Calculations on P at the C position (site 2 of 6) in HfNb7C6Si2 (P3m1, No. 156) (16.7% P substitution) with DFT-r2SCAN yield a density of states within about 0.4 eV of the Fermi level of 0.402 states/eV per atom.

With PET-MAD-S 1.6 (machine-learned potential), we obtain for KCuO2(100) (Cmcm, No. 63) (t_film = 4.5 Å) a surface energy of 0.28 J/m².

With r²SCAN+SOC, we obtain for the (110) surface of HfAuCuIn (F-43m) (6.9 Å film) (remark: doubtful: it includes the strain energy of another functional's geometry) a surface energy of 1.34 J/m².

Calculations on Ta3W4(001) (I4/mmm, No. 139) (t_film = 11.3 Å) with r²SCAN+SOC (remark: doubtful: it includes the strain energy of another functional's geometry) yield a surface energy of 3.43 J/m².

With GAM, we obtain for BaMgAg2In (I-4m2, No. 119) (remark: doubtful: it includes the strain energy of another functional's geometry) an energy of formation of 0.01 eV per atom.

With DFT-PBEsol, we obtain for Ni3Sn4 (R-3m, No. 166) a theoretical band gap of 0.00 eV. As measured, Ni3Sn4 (C2/m) has a band gap of 0 eV (metallic, no gap).

Calculations on a neutral missing Sb atom (site 2 of 6) in InGa5Sb6 (P1, No. 1) (simulation box of 24 atoms) with DFT-PBEsol yield a mean outward shift of the defect site's first shell of neighbours of -0.419 Å and a largest shift of a host atom of 1.429 Å.

With HSE12s, we obtain for Pd5Sn(10-10) (R32, No. 155) (t_film = 8.3 Å) (remark: doubtful) a density of states within about 0.2 eV of the Fermi level of 0.489 states/eV per atom.

With DFT-r2SCAN, we obtain for a slab cut parallel to the (10-10) plane of Ta2Co3Sn (roughly 13 angstroms thick, using the ordered phase's crystallographic axes) a work function of 4.49 eV.

Calculations on the (100) surface of RhNbO4 (I41md) (10.1 Å film) with WC yield a theoretical band gap of 0.00 eV.

Calculations on a sheet of ScI3 (R-3) (4 layers) with HISS yield an ionization potential of 7.26 eV.

With HSE12, we obtain for Re at the Mo position in MoNi2Si3 (R3m, No. 160) (sublattice concentration 1/4) a density of states within about 0.4 eV of the Fermi level of 0.308 states/eV per atom.

With DFT-r2SCAN, we obtain for Ni2Al3 (I4/mmm, No. 139) a lattice constant a of 2.968 Å, a lattice constant c of 14.14 Å, a density of 5.285 g/cm³, a mean distance to the nearest neighbour of 2.458 Å and a mean distance from Ni to its 8 nearest neighbours of 2.493 Å. When Ni2Al3 (hexagonal, P-3m1) is measured, the density is 4.76 g/cm³.

Calculations on neutral antisite Zr on the Ti sublattice in Zr2TiAl3 (P63/mmc, No. 194) (simulation box of 36 atoms) with DFT-r2SCAN yield a mean outward shift of the defect site's first shell of neighbours of 0.073 Å and a largest shift of a host atom of 0.074 Å.

Calculations on a 2D slab of ordered Hf0.6Zr0.4S1.2Te0.8 (Cm, No. 8) (2 ML) with rVV10 yield a cleavage energy of 0.37 J/m².

Calculations on Cd substituting for Rh in CuRhSnSe4 (Imma) (1 in 4) with DFT-PBEsol (remark: doubtful) yield a net spin moment of the cell of 0.228 μB and a largest spin moment on one atom of 0.021 μB.

Calculations on Y2CuAl3(010) (Cm, No. 8) (t_film = 4.4 Å) with DFT-PBEsol yield a surface energy of 1.46 J/m².

With DFT-PBEsol, we obtain for a neutral missing Hf atom (site 2 of 4) in Hf7C3 (R-3m, No. 166) (simulation box of 30 atoms) a density of states within about 0.4 eV of the Fermi level of 0.667 states/eV per atom.

With r²SCAN50, we obtain for a neutral Co-on-Li antisite in LiCoPO4 (C2/c) (42-atom cell) a theoretical gap between filled and empty levels of 6.113 eV, a net spin moment of the cell of 20 μB and a largest spin moment on one atom of 2.779 μB.

With DFT-PBEsol, we obtain for Al at the Ga position (5-fold site) in CaPt4Ga6 (P-6m2, No. 187) (sublattice concentration 1/18) a substitution energy of -0.56 eV.

Calculations on K substituting for Cs in CsRbH2 (P4/mmm) (1 in 8) with DFT-PBEsol yield a substitution energy of 0.15 eV.

With M08-HX, we obtain for a neutral missing S atom (site 5 of 5) in CdZn5S5Te (P3m1, No. 156) (simulation box of 36 atoms) a theoretical widest gap near the Fermi level of 3.479 eV and a theoretical gap between filled and empty levels of 3.479 eV.

Calculations on a neutral missing Al atom (site 1 of 3) in Y4PtAl3 (Pmm2, No. 25) (simulation box of 32 atoms) with DFT-PBEsol yield a density of states within about 0.4 eV of the Fermi level of 0.862 states/eV per atom.

With DFT-HSE06, we obtain for the (110) surface of Zr2O (Pnnm) (11.4 Å film) a work function of 3.30 eV.

With HSE12s, we obtain for a neutral Ta vacancy (next to 4 Se and 2 Te) in Ta2Mo2Se7Te (Pm) (24-atom cell) a density of states within about 0.4 eV of the Fermi level of 0.353 states/eV per atom.

Calculations on BiGaO3(11-20) (R-3, No. 148) (t_film = 5.2 Å) with DFT-HSE06 yield a theoretical band gap of 4.66 eV.

With PBEsol+SOC, we obtain for SmOBr (P4/nmm, No. 129) a net moment of 1.65 μB per atom.

Calculations on HgTl2SnI4(010) (C2/m, No. 12) (t_film = 11.6 Å) with HSE12s yield an ionization potential of 5.75 eV.

With DFT-HSE06, we obtain for PtPdAgB(11-20) (R3m, No. 160) (t_film = 4.6 Å) a work function of 4.49 eV.

Calculations on Cu at the Co position (site 8 of 8) in Ir3Rh5Co8 (P3m1, No. 156) (12.5% Cu substitution) with DFT-r2SCAN yield a lattice constant a of 2.642 Å, a lattice constant c of 33.55 Å, a mean distance from the doped site to its 12 nearest neighbours of 2.619 Å and a change in volume per atom of 0.337 %.

Calculations on Zn at the Ru position in Ba2LaRuO6 (R-3, No. 148) (sublattice concentration 1/4) with PBEsol+DMFT (remark: not the ground state) yield a largest lasting moment of a d shell in the paramagnet of 2.288 μB and a largest instantaneous moment of a d shell of 2.623 μB.

Calculations on a (110) film of Ir4Zn5 (about 11 Å thick ({100} on the underlying cubic axes)) with DFT-r2SCAN yield a density of states within about 0.2 eV of the Fermi level of 0.714 states/eV per atom.